K atom dissolved interstitially in amorphous GeO2, +1 charge state, average over supercells | r2SCAN+rVV10 on r2SCAN geometries (remark: not checked against measurements; a learned potential made the glass) | barrier to migrate 10 Å from its lowest site: 0.56 eV
otherwise hydrogen-covered silicon (001)-(2×1) surface, reaction H2O(g) → OH* + H* (dissociative adsorption) at the two atoms of one dimer (bare Ge and bare Ge), A = 2.36 nm² per surface cell | r2SCAN+rVV10 | O-Ge distance at the transition state (a bond that the reaction forms): 1.95 Å | H-Ge distance at the transition state (a bond that the reaction forms): 1.80 Å | O-H distance at the transition state (a bond that the reaction breaks): 1.36 Å | lower bound on the transition state's imaginary frequency: 1256 cm-1
Mo (Im-3m), free-standing 0.95 nm thick (100) film, 6 atomic layers, 300 K, current along [011] | PBEsol on rescaled r2SCAN geometries (remark: not checked against measurements) | ballistic conductance per width: 11.6 G₀/nm | ballistic conductance per cross-sectional area: 0.960 ×10¹⁵ S/m² | ratio to the bulk's ballistic conductance per area: 0.777 | ratio to the bulk's conductivity (at the same constant relaxation time): 0.409
gas-phase dissociative electron attachment e⁻ + BHEt → BH⁻ + C2H5 | r2SCAN-D4//ωB97X-D3(BJ) (remark: not checked against measurements) | thermochemical threshold energy at 0 K: 3.20 eV